GeSnO4 in Cmmm, (010) facet, 13.1 Å thick film | DFT (PBEsol) | IP: 7.48 eV